A defect pair of a Ca atom occupying a Hf lattice site and a Ti atom occupying a Hf lattice site (CaHf–TiHf) in monoclinic hafnia (charge -1, spin 1/2, about C1 symmetry, nucleus: Ti with 6 O at 1.84 to 2.16 Å, part of the defect, 2.78 Å from the atom with the most spin) was studied in HSE06 (remark: transition-metal guests' couplings missed their lab check; this charge is never the stable one), where its ⁴⁷Ti Fermi contact term a_iso equals 2.16 MHz and its dipolar hyperfine constant T for ⁴⁷Ti (A∥ = a_iso + 2T) equals 0.09 MHz.
A W atom occupying a Ti lattice site (WTi) in rutile titania (P42/mnm) (charge 0, spin 1, about Cs symmetry, nucleus: Ti with 6 O at 1.88 to 2.01 Å, 2.89 Å from the atom with the most spin) was studied in PBEsol on HSE06 geometries (remark: hardly checked against measurements for such a metal; much of the isotropic part may be the PAW potential's error; the orbital term is left out, and may be large), where its ⁴⁷Ti Fermi contact term a_iso equals 1.53 MHz.
A Tc atom occupying a Ti lattice site (TcTi) in tetragonal STO (charge -1, spin 1, about C2h symmetry, nucleus: Ti with 6 O at 1.92 to 1.99 Å, 3.9 Å from the atom with the most spin, mean of 2 alike) was studied in r2SCAN on HSE06 geometries (remark: hardly checked against measurements for such a metal; some of the distortion may be the host's own; in a test radical the isotropic part was over 25% off the all-electron value), where its ⁴⁷Ti Fermi contact term a_iso equals 1.00 MHz and its dipolar hyperfine constant T for ⁴⁷Ti (A∥ = a_iso + 2T) equals -0.22 MHz.
A defect pair of a C atom occupying a N lattice site and a Ti atom occupying an Al lattice site (CN–TiAl) in aluminum nitride (charge -1, spin 1/2, about Cs symmetry, nucleus: Ti with 1 C at 1.93 Å and 3 N at 2.02 to 2.10 Å, part of the defect and with the most spin) was studied in DD-PBE0 on HSE06 geometries (remark: transition-metal guests' couplings missed their lab check; much of the isotropic part may be the PAW potential's error; the orbital term is left out, and may be large), where its ⁴⁷Ti Fermi contact term a_iso equals 38.6 MHz.